First-principles data

polar orthorhombic (Pca21) ZrO2 with Al on 6.25% of the cation sites and compensating vacancies on 1.56% of the O sites, (001) film at -1% biaxial strain, one quasi-random Zr30Al2O63 cell by r2SCAN+rVV10 -> density ρ 5.950 g/cm3, effective polar optical phonon frequency 278 cm⁻¹